According to DFT (PBE), TiPdSi₂ (#26) (biaxially strained by +1% in the (010) plane) has a lattice constant a of 3.785 Å, a lattice constant b of 10.10 Å, a lattice constant c of 6.284 Å, a density of 5.819 g/cm³, a mean distance to the nearest neighbour of 2.479 Å and a shortest distance from Si to its first shell of neighbours of 2.400 Å.

At the DFT (PBE) level, Cs2Ni2Cl3I3 (Cm) (no spin) shows a lattice constant a of 13.70 Å, a lattice constant b of 7.752 Å, a lattice constant c of 6.257 Å, a density of 4.351 g/cm³ and a mean distance to the nearest neighbour of 2.755 Å.